DFT results

trigonal Sn4PtS10 (P-3m1), v_{S}^{0} (site 4 of 5), periodic cell with 45 atoms
functional: HSE06+D3(BJ)
theoretical maximum gap around the Fermi energy: 1.517 eV
theoretical highest occupied to lowest unoccupied eigenvalue gap: 1.517 eV

B2 CoAl (Pm-3m), vanadium substitutional on Co, substitution level 1/16
functional: r²SCAN+rVV10
remark: doubtful
average DOS within approximately ±0.4 eV of the Fermi level: 0.322 states/eV per atom
spin polarisation in the vicinity of the Fermi level: 38.48 %
total spin magnetic moment of the cell: 5.581 μB
maximum local spin moment: 2.101 μB